{"compound": "dicalcium germanate", "space_group": "Fddd", "method": "GGA-PBEsol", "Debye temperature Θ_D from the average sound velocity [K]": 471.8}
{"compound": "MgNbCo2", "space_group": "Fm-3m", "method": "GGA-PBEsol", "Debye temperature Θ_D from the average sound velocity [K]": 454.0}
{"compound": "La6GeTe5", "space_group": "C2/m", "method": "GGA-PBEsol", "Debye temperature Θ_D from the average sound velocity [K]": 220.2}
{"compound": "Au2SnSb", "space_group": "R-3m", "method": "GGA-PBEsol", "Debye temperature Θ_D from the average sound velocity [K]": 142.9}
{"compound": "In4SiCS2", "space_group": "I-42m", "method": "HSE", "Debye temperature Θ_D from the average sound velocity [K]": 299.8}
{"compound": "La2Ni3Si2", "space_group": "C2/m", "method": "GGA-PBEsol", "Debye temperature Θ_D from the average sound velocity [K]": 295.5}
{"compound": "HfPt5Pb2", "space_group": "I4/mmm", "method": "PET-OMat-S (machine-learned potential)", "Debye temperature Θ_D from the average sound velocity [K]": 178.5}
{"compound": "MgHgZn2Se4", "space_group": "Cm", "method": "r²SCAN", "Debye temperature Θ_D from the average sound velocity [K]": 219.3}